crystal & space group & theory & remark & E$_{form}$ [eV per atom] & experiment \\
\hline
Hf2Ta3WC6 & Cm & MACE-MPA-0 (machine-learned potential) & - & -0.68 & - \\
YGaS$_2$H$_2$ & Pmm2 & DFT (PBE) & doubtful: it includes the strain energy of another functional's geometry & -0.54 & - \\
copper aluminum disulfide & P6$_3$/mmc & SevenNet-l3i5 (machine-learned potential) & - & -0.72 & - \\
Gd$_3$Fe$_2$AlGe$_2$ & Cmcm & PBE+U & - & -0.41 & - \\
W$_6$RuPt & P4/mmm & r2SCAN meta-GGA & doubtful: it includes the strain energy of another functional's geometry & 0.17 & - \\
2H-silicon carbide & - & SevenNet-0 (machine-learned potential) & - & -0.28 & SiC (phase not stated): formation enthalpy -65.3 kJ/mol (298 K, marked uncertain) \\
W$_2$Re$_2$SSe$_7$ & P3m1 & DFT-LDA & - & -0.39 & - \\
LaScAl$_2$O$_6$ & R32 & DFT-LDA & doubtful: it includes the strain energy of another functional's geometry & -3.54 & - \\
HfTi$_2$Nb$_2$N$_5$ & R$\bar{3}$m & DFT (PBEsol) & - & -1.65 & - \\
Ba$_2$FeReO$_6$ & I4/mmm & PBE+U & - & -2.56 & - \\
PdPtS$_2$ & P$\bar{3}$m1 & r2SCAN meta-GGA & - & -0.17 & - \\
Mg$_3$SeTe$_2$ & P$\bar{3}$m1 & DFT (PBEsol) & - & -0.95 & - \\
LuNiC$_2$ & Amm2 & MACE-MPA-0 (machine-learned potential) & - & -0.42 & - \\
InAl$_3$Sb$_4$ & R3m & r2SCAN meta-GGA & - & -0.25 & - \\
GeSc2Se2Te2 & Pmm2 & PET-OMAD-S (machine-learned potential) & - & -0.99 & - \\
TaWN$_2$ & P$\bar{3}$m1 & MACE-MPA-0 (machine-learned potential) & - & -0.57 & - \\
fluorite-type cobalt disilicide & Fm$\bar{3}$m & PET-OMat-S (machine-learned potential) & - & -0.44 & formation enthalpy -99 kJ/mol, or -0.342 eV/atom (298 K) \\
BaSrHf2O6 & P4/mmm, No. 123 & RPBE & doubtful: it includes the strain energy of another functional's geometry & -3.14 & - \\
CuZnO2 & R3m & r2SCAN meta-GGA & - & -1.05 & - \\
Ti2N2Se & Cmc21 & DFT (PBEsol) & - & -1.23 & - \\
betaII-lithium iron silicate & - & PBE+U & - & -2.58 & - \\
TaMo$_3$S$_7$Te & Cm & DFT (PBEsol) & doubtful: it includes the strain energy of another functional's geometry & -0.93 & - \\
Ga$_2$Al$_2$N$_3$Sb & P3m1 & LAK & doubtful: it includes the strain energy of another functional's geometry & -0.76 & - \\
VTa & Cmmm & DFT (PBE) & - & 0.09 & - \\
Ba2Hf2P3Br3 & P-6m2 & PET-OMat-S (machine-learned potential) & - & -1.23 & - \\
TaRu & R$\bar{3}$m & DFT (PBE) & doubtful: it includes the strain energy of another functional's geometry & 0.00 & - \\
PbVN$_2$F$_2$ & Pm & DFT (PBEsol) & - & -0.99 & - \\
HfPtS4 & C2/m & r2SCAN meta-GGA & doubtful: it includes the strain energy of another functional's geometry & -1.06 & - \\
W$_3$TiS$_6$Se$_2$ & P3m1 & PBE+D3(BJ) & - & -0.92 & - \\
Ba$_2$SnSi$_2$O$_8$ & P4bm & MACE-MPA-0 (machine-learned potential) & - & -2.79 & - \\
TiWMoSi$_6$ & Fmm2 & MACE-MPA-0 (machine-learned potential) & - & -0.46 & - \\
Mn$_3$CuP$_4$O$_{16}$ & Pm & PBE+U & - & -2.30 & - \\